crystal, space group, system, theory, result
ice VIII (water), -, "nitrogen at the oxygen position, dopant: N, 25%", PBE0@PBE, calculated energy gap between occupied and unoccupied states 4.657 eV; net spin magnetic moment per cell 1 Bohr magnetons; largest local spin magnetic moment μ_spin 0.315 Bohr magnetons
In2AlN3, P3m1, "neutral Al vacancy, 24-atom cell", PBEsol, calculated energy gap between occupied and unoccupied states 0.000 eV